First-principles data

Formula, Space group, Theory, Magnetic moment [μB per atom]
hexagonal Cr2VTe3, P63/mcm, r2SCAN+rVV10, 1.33
trigonal YMnNi2Ge2, P-3m1, DFT (r2SCAN), 0.00
Rh2SiSe5, C2/m, r2SCAN+rVV10, 0.00
monoclinic PtGaSi2, C2/m, DFT (r2SCAN), 0.00